{"formula": "Mg3Zn3In8", "sg": "Immm", "xc": "DFT-r2SCAN", "resistivity times mean free path along worst axis [×10⁻¹⁶ Ω m²]": 13.7}
{"formula": "tetragonal Ca2Cu6Sb5", "sg": "I4/mmm", "xc": "DFT-r2SCAN", "resistivity times mean free path along worst axis [×10⁻¹⁶ Ω m²]": 40.0}
{"formula": "orthorhombic Ru6AlSi5", "sg": "Immm", "xc": "DFT-r2SCAN", "resistivity times mean free path along worst axis [×10⁻¹⁶ Ω m²]": 16.0}
{"formula": "orthorhombic Sc3AlO", "sg": "Cmmm", "xc": "DFT-r2SCAN", "resistivity times mean free path along worst axis [×10⁻¹⁶ Ω m²]": 25.8}
{"formula": "orthorhombic Sc6Co2Ru", "sg": "Immm", "xc": "DFT-r2SCAN", "resistivity times mean free path along worst axis [×10⁻¹⁶ Ω m²]": 67.6, "spin polarisation of current [%]": 12}
{"formula": "tetragonal La2NiIr3Sn4", "sg": "P-4m2", "xc": "DFT-r2SCAN", "resistivity times mean free path along worst axis [×10⁻¹⁶ Ω m²]": 55.3}
{"formula": "monoclinic Ca3Al2Ge4", "sg": "C2/m", "xc": "DFT-r2SCAN", "resistivity times mean free path along worst axis [×10⁻¹⁶ Ω m²]": 45.2}
{"formula": "tetragonal Ni5ZnAl2", "sg": "I4/mmm", "xc": "DFT-r2SCAN", "resistivity times mean free path along worst axis [×10⁻¹⁶ Ω m²]": 20.1}
{"formula": "Ta2NiTe5", "sg": "Cmcm", "xc": "r2SCAN+rVV10", "resistivity times mean free path along worst axis [×10⁻¹⁶ Ω m²]": 759}
{"formula": "tetragonal MgRhAs", "sg": "P4/nmm", "xc": "DFT-r2SCAN", "resistivity times mean free path along worst axis [×10⁻¹⁶ Ω m²]": 21.6, "spin polarisation of current [%]": 13}
{"formula": "orthorhombic CrCo6Al5", "sg": "Cmmm", "xc": "DFT-r2SCAN", "resistivity times mean free path along worst axis [×10⁻¹⁶ Ω m²]": 29.8}
{"formula": "La11Ni4Si6", "sg": "C2/m", "xc": "DFT-r2SCAN", "resistivity times mean free path along worst axis [×10⁻¹⁶ Ω m²]": 108}
{"formula": "orthorhombic osmium diboride", "sg": "Pmmn", "xc": "DFT-r2SCAN", "resistivity times mean free path along worst axis [×10⁻¹⁶ Ω m²]": 18.4}
{"formula": "Ca2Ni7", "sg": "R-3m", "xc": "DFT-r2SCAN", "resistivity times mean free path along worst axis [×10⁻¹⁶ Ω m²]": 23.0, "spin polarisation of current [%]": 18}
{"formula": "Hf2Pd3Hg", "sg": "P4mm", "xc": "DFT-r2SCAN", "resistivity times mean free path along worst axis [×10⁻¹⁶ Ω m²]": 32.7}
{"formula": "CoRh3Pt2", "sg": "C2/m", "xc": "DFT-r2SCAN", "resistivity times mean free path along worst axis [×10⁻¹⁶ Ω m²]": 22.5}